First-principles data

crystal; space group; theory; result; measured
CaLa₂Te₄; I4̄2d, #122; r2SCAN+rVV10; "ρ_calc 6.13 g cm⁻³; ΔE vs. competing phases 19 meV/atom; cohesive energy per atom 4.83 eV/atom"; -
Sr₃CaMn₂FeO₁₀; I4mm, #107; r2SCAN meta-GGA; "ρ_calc 5.30 g cm⁻³; ΔE vs. competing phases 27 meV/atom; cohesive energy per atom 5.34 eV/atom; N(EF) 0.07 per eV per atom"; -
Zn₄SeS₃; Pmn2₁, #31; r2SCAN meta-GGA; "ρ_calc 4.46 g cm⁻³; ΔE vs. competing phases 7 meV/atom; cohesive energy per atom 3.10 eV/atom"; -
Cd₃PCl₃; Pm, #6; r2SCAN meta-GGA; "ρ_calc 3.74 g cm⁻³; ΔE vs. competing phases 47 meV/atom; cohesive energy per atom 2.41 eV/atom"; Cd3PCl3 (trigonal, P-3): density = 4.4 g/cm³ (powder, measured density)
Mg₃V₂O₈; Cmce, #64; r2SCAN+U+rVV10; "ρ_calc 3.55 g cm⁻³; ΔE vs. competing phases -31 meV/atom"; density = 3.473 g/cm³ (orthorhombic, calculated from X-ray cell)
VCoAs; Pnma; DFT (PBEsol); "ρ_calc 8.27 g cm⁻³; ΔE vs. competing phases -15 meV/atom; N(EF) 0.53 per eV per atom"; -
CrSCl; Pmmn, #59; r2SCAN+rVV10; "ρ_calc 3.32 g cm⁻³; ΔE vs. competing phases 0 meV/atom; cohesive energy per atom 4.01 eV/atom"; -
ZrRhP; Pnma; r2SCAN meta-GGA; "ρ_calc 8.15 g cm⁻³; ΔE vs. competing phases -187 meV/atom; cohesive energy per atom 6.23 eV/atom; N(EF) 0.08 per eV per atom"; -
CaMg₃Si₄O₁₂; C2, #5; r2SCAN meta-GGA; "ρ_calc 3.20 g cm⁻³; ΔE vs. competing phases 16 meV/atom; cohesive energy per atom 6.11 eV/atom"; -
Sr₂Zn₃Al; P6̄m2, #187; r2SCAN meta-GGA; "ρ_calc 4.32 g cm⁻³; ΔE vs. competing phases 21 meV/atom; cohesive energy per atom 2.18 eV/atom; N(EF) 0.64 per eV per atom"; -
Y₃GaN; Pm3̄m, #221; r2SCAN meta-GGA; "ρ_calc 5.48 g cm⁻³; ΔE vs. competing phases -15 meV/atom; cohesive energy per atom 5.12 eV/atom; N(EF) 0.37 per eV per atom"; -
Y₂V₂O₇; P1̄, #2; r2SCAN+U; "ρ_calc 4.07 g cm⁻³; ΔE vs. competing phases 79 meV/atom"; -
Mn₂Fe₅Al; I4/mmm, #139; r2SCAN meta-GGA; "ρ_calc 6.94 g cm⁻³; ΔE vs. competing phases 59 meV/atom; cohesive energy per atom 4.22 eV/atom; N(EF) 0.40 per eV per atom"; -
RuAs₄; C2/m, #12; r2SCAN meta-GGA; "ρ_calc 6.81 g cm⁻³; ΔE vs. competing phases 25 meV/atom; cohesive energy per atom 3.80 eV/atom"; -
Ca₂ZnGa₇; C2, #5; r2SCAN meta-GGA; "ρ_calc 5.41 g cm⁻³; ΔE vs. competing phases -1 meV/atom; cohesive energy per atom 2.98 eV/atom; N(EF) 0.17 per eV per atom"; -
Y₄Pd₃Ga; Pmm2, #25; r2SCAN meta-GGA; "ρ_calc 6.80 g cm⁻³; ΔE vs. competing phases 21 meV/atom; cohesive energy per atom 4.82 eV/atom; N(EF) 0.63 per eV per atom"; -
NaInCl₄; C2/m, #12; r2SCAN+rVV10; "ρ_calc 3.08 g cm⁻³; ΔE vs. competing phases 17 meV/atom; cohesive energy per atom 3.16 eV/atom"; -
Y₅CuS₄; I4/m, #87; HSE06 hybrid DFT; "ρ_calc 4.94 g cm⁻³; ΔE vs. competing phases 6 meV/atom"; -
Ba₁₀Ge₇O₃; P6̄m2, #187; r2SCAN+rVV10; "ρ_calc 5.30 g cm⁻³; ΔE vs. competing phases 52 meV/atom; cohesive energy per atom 4.28 eV/atom; N(EF) 0.36 per eV per atom"; -
MgMn₂(PO₄)₂; P1̄, #2; r2SCAN+U; "ρ_calc 3.43 g cm⁻³; ΔE vs. competing phases 33 meV/atom"; -
Tl₄Si₅O₁₂; C2/c, #15; r2SCAN meta-GGA; "ρ_calc 5.39 g cm⁻³; ΔE vs. competing phases -21 meV/atom; cohesive energy per atom 5.55 eV/atom"; -
Cu₂Fe₃S₁₀; P1, #1; r2SCAN meta-GGA; "ρ_calc 4.76 g cm⁻³; ΔE vs. competing phases 50 meV/atom; cohesive energy per atom 3.76 eV/atom; N(EF) 0.31 per eV per atom"; -
Y₂Co₃Al₉; Cmcm, #63; r2SCAN meta-GGA; "ρ_calc 4.57 g cm⁻³; ΔE vs. competing phases -5 meV/atom; cohesive energy per atom 4.44 eV/atom; N(EF) 0.41 per eV per atom"; -
SrB2S4; P21/c; r2SCAN meta-GGA; "ρ_calc 2.97 g cm⁻³; ΔE vs. competing phases -18 meV/atom; cohesive energy per atom 4.81 eV/atom"; -